Computed values

hydroxylated (101) face of α-cristobalite SiO₂ with 4.9 OH nm⁻² present as single silanols, band of the O-H stretch of OH bonded to Si (one mode per cell) at the reacting site before the step Ta-O-H* + HfCl4 → Ta-O-HfCl3* + HCl (earlier: TaCl5 binds at O-H and loses Cl as HCl, then H2O replaces the grafted group's Cl with OH, releasing HCl (four times)), 1.6 nm² cell / r2SCAN+rVV10 (remark: not checked against measurements) / out-of-plane IR intensity per cell 4.5 km/mol
TaC (Fm-3m), Mg atom occupying a Ta lattice site / r2SCAN / Mg Bader charge 1.71 e / μ(Mg) 0 Bohr magnetons / Ω_rel -0.2 Å3 / minimum Mg-C distance 2.26 Å
wurtzite AlN (P6₃mc), N self-interstitial, net spin 1 μB at charge 0 and 0 μB at charge -1 / HISS (remark: this method missed its lab check) / (0/-) defect level above the top of the valence band 3.21 eV / (0/-) defect level below the bottom of the conduction band 3.40 eV
β-H elimination from adsorbed CpRu(CO)2(C2H5) to CpRu(CO)2(C2H4)* + H* on Ru(10-15) precovered with 8.9 NH/nm², 1.69 nm² cell / optB88-vdW//rev-vdW-DF2 (remark: the same calculation in rev-vdW-DF2 missed its lab check on clean surfaces' barriers) / forward activation barrier from the adsorbed reactant 0.86 eV / E_TS − E(gas-phase reactant) -0.69 eV
SiH₄* → SiH₃* + H* on Nb-precovered, Si-terminated NbSi₂(10-12) (16.9 Nb/nm²), 1.53 nm² cell / rev-vdW-DF2 (remark: the surface itself rearranges; counts from the reactant's rearranged layer; the layer is metastable) / TS Si···H distance (bond cleavage) 1.90 Å / imaginary frequency of the transition state (magnitude, rigid slab) 144 1/cm / Bader charge on the adsorbate in the transition state (net) -1.27 e / ΔZPE‡ (forward) -0.02 eV
a-HfO₂, reaction Hf-O + H2S → Hf-SH + H-O of one molecule with one Hf-O bond, at one 2.01 Å bond picked as typical, with the attacked Hf bonded to 5 O, and the leaving O to 3 Hf at angles of 104° and 137° to the bond / rev-vdW-DF2 on r2SCAN+rVV10 geometries (remark: the same calculation in r2SCAN+rVV10 missed its lab check on reaction energies; a learned potential made the glass; other bonds change too; the search is unsure in glasses with a metal; the attacked bond doesn't fully break) / product-state energy with the free molecule plus empty glass as the zero of energy (negative = more stable) 2.62 eV
polar o-HfO₂ co-doped on the cation sublattice with Si (6.25%) and Ce (6.25%), stress-free, one quasi-random Hf28Si2Ce2O64 cell, uniform polarization reversal through the tetragonal structure / r2SCAN+rVV10 (remark: not checked against measurements; the tetragonal structure is distorted; the reversed state isn't stable) / barrier to reach the tetragonal phase 12.4 meV per formula unit
monoclinic ZrO₂ (P2₁/c), C-Ge pair (C_{O}–Ge_{Zr}), in its lowest form at each charge / r2SCAN (remark: not checked against measurements) / minimum eigenvalue of the elastic dipole tensor P(q = +4), electron chemical potential at the VBM (positive for a defect that expands the host) -4.1 eV / elastic dipole tensor, middle principal component, q = +4, E_F at VBM, positive if the defect expands the lattice 10.7 eV / largest eigenvalue of the defect force-dipole tensor at charge +4, with the Fermi level at the valence band edge (positive when the defect expands the lattice) 20.1 eV
hydroxylated β-Ga₂O₃(010) (5.8 terminal OH/nm², 5.8 bridging OH/nm²), C atom (in CH4GaO; bonded to 3 H and Ga) of the adsorbed product of the step O-GaMe2* + H2O → O-GaMe(OH)* + CH4 (earlier: GaMe3 binds at O-H and loses Me as CH4), coverage 0.73 per nm² / HSE06 ΔSCF on r2SCAN+rVV10 geometries (remark: not checked against measurements; the product may have lower forms) / C 1s binding energy shift with respect to C bound to 3 H and one Ga in gaseous trimethylgallium -0.10 eV
SnF₄(001), ligand transfer F* + AlCl(CH3)2 → Cl* + AlF(CH3)2, which hands Cl to a top Sn atom (originally bonded to 6 F), 1.65 nm² cell / r2SCAN+rVV10 (remark: not checked against measurements) / adsorption energy of the unreacted molecule (negative = exothermic) -1.49 eV / overall reaction energy, separated reactants to separated products -0.51 eV / energy of reaction from the isolated reactants to the adsorbed products, without desorption -1.77 eV / E_des of the gaseous product 1.25 eV
a shorted capacitor of wurtzite Al0.67Sc0.33N (0001) between Ti-ended TiN(111) electrodes, 8 cation planes thick, ordered alloy with zigzag chains of the rarer cation, rock-salt TiN strained to fit the film, abrupt single-domain model, polarized from bottom to top, with one added H atom in the layer of cation plane 6 from the bottom, one per 55 Å², neutral cell / r2SCAN+rVV10 (remark: not checked against measurements; the electrode is strained by up to 5.6%) / d_NN(H–Sc) for the added H, after relaxation 2.20 Å / d_NN(H–N) for the added H, after relaxation 1.03 Å / d_NN(H–Al) for the added H, after relaxation 2.09 Å
MgZnSe2 (P-4m2), Ti on Mg's site, an ordered alloy / r2SCAN+rVV10 with HSE06 band edges (remark: such peaks were too low in GaN; this method missed its lab check on levels) / peak emission energy E_em for hole capture at charge 0 (if radiative) 1.53 eV
indium zinc oxide (amorphous, 5 In per 1 Zn), O atom (bonded to 3 In and 1 Zn; 3.11 Å from the defect) at interstitial H (charge -1; as H on metal; nearest metals In at 1.7 Å, In at 1.8 Å, In at 2.7 Å, Zn at 3.4 Å and Zn at 3.6 Å) / r2SCAN (remark: such values missed their lab check; a learned potential made the glass; usually not the lowest form at this charge; the sign means little, as η is near 1) / ¹⁷O C_Q 1.18 MHz / electric-field-gradient (EFG) asymmetry η 0.94
indium zinc oxide (amorphous, 1 In per 3 Zn), Zn atom (bonded to 4 O at 1.96 to 2.15 Å), defect-free, quenched sample 5 / LAK on r2SCAN geometries (remark: such values missed their lab check; a learned potential made the glass) / ⁶⁷Zn quadrupolar coupling constant C_Q 22.1 MHz
amorphous Ga-Zn oxide (Ga:Zn = 1:2), O atom (neighbours Ga at 1.96 Å (which has 4 O), Zn at 2.02 Å (4 O), Ga at 2.07 Å (4 O), Zn at 2.10 Å (4 O); 2.48 Å from the defect) at an O vacancy (charge +2; the missing O was bonded to 1 Ga and 3 Zn; nearest metals Ga at 2.1 Å, Zn at 2.3 Å, Zn at 2.4 Å, Zn at 2.5 Å and Zn at 3.2 Å) / r2SCAN (remark: such values missed their lab check; a learned potential made the glass) / ¹⁷O C_Q -3.67 MHz / electric-field-gradient (EFG) asymmetry η 0.22
gas-phase formation of RhI₃ and HCl from RhClI₂ and HI by protonolysis / PBE0-D3(BJ)//ωB97X-D3(BJ) (remark: the same calculation in ωB97M-V missed its lab check on transition metals' reaction enthalpies; a ground state's spin is unsure) / reaction enthalpy ΔH_r (298 K) -54.8 kJ/mol
o-Hf₀.₅Zr₀.₅O₂(100)/a-SiO₂ heterostructure, O atom (bonded to 2 Si at 1.69 to 1.74 Å, 1 Hf at 2.58 Å and 1 Zr at 2.61 Å; 3.3 Å from the defect's centre; 0.3 Å into the amorphous SiO2 from the interface) at an O vacancy with added Cl (charge +3; 0.5 Å into the amorphous SiO2 from the interface) in a stack / HSE06 ΔSCF (remark: atoms' shifts narrowly missed their lab check; one small model of the interface; the alloy is an ordered stand-in; includes this model's interface dipole) / O 1s core-level binding energy shift, referenced to the mean line inside orthorhombic Hf₀.₅Zr₀.₅O₂ without the defect 3.18 eV
indium gallium oxide (amorphous, 1 In per 2 Ga), O atom (bonded to 3 Ga; 2.70 Å from the defect) at interstitial H (charge -1; as a hydroxyl; nearest metals Ga at 2.4 Å, In at 2.8 Å, Ga at 2.9 Å, Ga at 3.1 Å and Ga at 3.4 Å) / HSE06 on r2SCAN geometries (remark: such values missed their lab check; a learned potential made the glass; metals trap two of the electrons, and in HSE06 such forms are almost never as stable as charge +1) / ¹⁷O C_Q 5.62 MHz
the reaction Al(hfac)Cl* → AlCl* + hfac* on Al/Cu-terminated η2-CuAl(001) (axes b < c < a), hfac: hexafluoroacetylacetonate / harmonic transition-state theory on RPBE//rev-vdW-DF2 (remark: the saddle has no imaginary mode on a rigid slab; the barrier may be too low, as DFT didn't follow the whole path) / log10 k_fwd (s⁻¹) at 200 °C -1.4 / log10 k_fwd (s⁻¹) at 300 °C 1.2 / log10 k_fwd (s⁻¹) at 400 °C 3.1 / base-10 logarithm of the per-site reverse rate constant in s⁻¹ at 300 °C and unit coverages 8.4
gas-phase formation of Sc(NH₂)₂Br and HBr from Sc(NH₂)Br₂ and NH₃ by protonolysis / collision-limit rate theory on ωB97M-V//ωB97X-D3(BJ) (remark: this method missed its lab check on rates; no saddle was found, and the real rate may be far lower; the pair may be trapped as a complex) / log10 of an upper limit on the rate constant (cm³ molecule⁻¹ s⁻¹) at 100 °C in the high-pressure limit -24.1 / log10 of an upper limit on the rate constant (cm³ molecule⁻¹ s⁻¹) at 200 °C in the high-pressure limit -20.9 / log10 of an upper limit on the rate constant (cm³ molecule⁻¹ s⁻¹) at 300 °C in the high-pressure limit -18.7 / log10 of an upper limit on the rate constant (cm³ molecule⁻¹ s⁻¹) at 400 °C in the high-pressure limit -17.2
a Si dangling bond (backed by three C) near the interface of SiO2 on the polar faces of 4H-SiC, 0.8 Å into the 4H-SiC from interface 1, the Si face, (0001), of 4H-SiC against SiO2, total charge 0, reaction: Si• + H2S → Si-SH + H / r2SCAN (remark: one path at one site in one model; not checked against measurements) / E_IS − E(DB⁰) − E(H₂S, gas) 0.63 eV
RhAl (Pm-3m), Cd atom occupying a Rh lattice site / optB86b-vdW on r2SCAN geometries (remark: not checked against measurements; may not be converged with the cell's size) / Cd impurity formation energy, referenced to bulk Cd and bulk Rh 3.70 eV
wurtzite GaN (P6₃mc), Pb atom occupying a Ga lattice site, charge 0, spin 1/2, about C3v symmetry, nucleus: Ga with 4 N at 1.93 to 1.96 Å, 5.26 Å from the atom with the most spin, mean of 3 alike / r2SCAN on HSE06 geometries (remark: the isotropic part lacks core polarization; in a test radical the isotropic part was over 25% off the all-electron value) / ⁶⁹Ga isotropic hyperfine coupling -14.4 MHz / ⁶⁹Ga anisotropic hyperfine parameter b (A∥ = a + 2b) 1.90 MHz
HfSi₂ (Cmcm), C-vacancy pair (Cᵢ–V_{Hf}) / PBEsol (remark: not checked against measurements) / formation energy relative to the most stable C site in the extreme Hf-rich limit, where a native defect has zero formation energy 2.75 eV / formation energy relative to the most stable C site in the extreme Si-rich limit, where a native defect has zero formation energy 0.00 eV / ΔE_f relative to the most stable C site (midpoint chemical potentials) 0.91 eV
(001)-oriented polar orthorhombic Hf₀.₅Zr₀.₅O₂ (space group Pca2_1) between short-circuited (110)-oriented molybdenum electrodes, 8 cation planes thick, ordered alloy, bcc Mo strained to fit the film, single domain, polarization counted from cubic fluorite, with Sn in place of all the outermost cations at its top interface, at the top electrode / PBEsol with a finer k-mesh on r2SCAN+rVV10 geometries (remark: the same calculation in r2SCAN+rVV10 missed its lab check; an interface reacted; includes any change in the interface's bonding) / change in the interfacial barrier E_C − E_F on ferroelectric switching (P away from minus toward the electrode) 0.60 eV
an extra H atom in amorphous W2C, in one cell, at the highest saddle of the easiest endless path, with nearby atoms W 1.76, W 1.78, W 2.08 Å away, without zero-point energy / r2SCAN (remark: not checked against measurements; for H in metallic glasses such barriers are mostly above the measured ones; a learned potential made the glass) / overall activation barrier per atom for permeation from H₂ in the gas phase 0.75 eV / E_a for diffusion 0.74 eV
pristine (110) surface of rutile SnO₂, ordered monolayer of the thiol C10H5F17S (R-SH → RS* + H*, R = 1H,1H,2H,2H-perfluorodecyl, H* on a surface anion) / r2SCAN+rVV10 on rev-vdW-DF2 geometries (remark: not checked against measurements; sensitive to the slab's thickness; a small difference, which magnifies errors) / differential reaction energy per molecule from 1.86 to 2.33 molecules/nm² (negative = favorable) -2.4 eV / differential reaction energy per molecule from 2.33 to 3.11 molecules/nm² (negative = favorable) -2.7 eV
tetragonal (P42/nmc) Hf₀.₅Zr₀.₅O₂:Lu with Lu at a cation-site fraction of 6.25% and compensating V_O at an O-site fraction of 1.56%, clamped to the polar phase's (001) plane at 0% biaxial strain, in its own lowest orientation, one quasi-random Hf15Zr15Lu2O63 cell / r2SCAN (remark: the same calculation in r2SCAN+rVV10 missed its lab check; the tetragonal cell is distorted, and is tetragonal only on average) / energy above the polar Pca2_1 film 34.6 meV per formula unit
a 5-atom Pt cluster on Si(111), with one CH3 on each top Si atom / r2SCAN+rVV10 (remark: this method missed its lab check; reactions weren't searched for, so a lower one may exist) / energy of a surface-bond-breaking form relative to the ground-state intact form -7.51 eV
gas-phase formation of BClF₂ and HCl from BCl₂F and HF by protonolysis / transition-state theory with Eckart tunneling on r2SCAN-D4//ωB97X-D3(BJ) (remark: the same calculation in ωB97M-V missed its lab check on rates) / log10 rate constant (cm3 molecule-1 s-1, 100 °C, high-P limit) -18.3 / log10 rate constant (cm3 molecule-1 s-1, 200 °C, high-P limit) -17.2 / log10 rate constant (cm3 molecule-1 s-1, 300 °C, high-P limit) -16.4 / log10 rate constant (cm3 molecule-1 s-1, 400 °C, high-P limit) -15.8
one H2O molecule on free-standing monolayer h-BN with a four-atom hole (one N and its three neighbours) whose 6 rim atoms each carry one H / HSE06-D3(BJ) on r2SCAN+rVV10 geometries (remark: r2SCAN+rVV10 missed its lab check on the few such cases measured; partly strain, at r2SCAN+rVV10's lattice constant) / E_TS − E_sheet − E_gas for permeation 0.59 eV / ΔE‡ for passage through the sheet from the physisorption well 0.95 eV
4H-SiC (P63mc), Ir on Si's site, 4H polytype, charge -1, spin 1, on the hexagonal site of Si, about Cs symmetry, nucleus: C with 3 Si at 1.84 to 1.85 Å and 1 Ir at 2.04 Å, 2.04 Å from the atom with the most spin / HSE06 (remark: the ground state is unsure) / ¹³C hyperfine A-tensor eigenvalue closest to zero 1.24 MHz / principal ¹³C hyperfine coupling constant of intermediate magnitude -2.63 MHz / largest-magnitude principal component of the carbon-13 HFC tensor 15.2 MHz / core-polarization correction to the ¹³C Fermi-contact hyperfine coupling -6.87 MHz